Computed values

With RPBE//rev-vdW-DF2, we obtain for the reaction CH3CH2OH* → CH3CHOH* + H* on Ru(0001) precovered with 2.0 CH2CHCHCH2 per nm² (1.02 nm² cell) (remark: the reactant is unbound in this method, so this means little) a transition-state energy relative to the adsorbed reactant of 0.96 eV. Calculations on HCOOH(ads) → CHOH(ads) + O(ads) on Rh(211) at a CO precoverage of 9.4 nm⁻² (surface cell area 1.07 nm²) with RPBE//rev-vdW-DF2 (remark: the barrier may be too high, as the path starts above the reactants' lowest state; the reactant is unbound in this method, so this means little) yield a transition-state energy relative to the adsorbed reactant of 2.75 eV.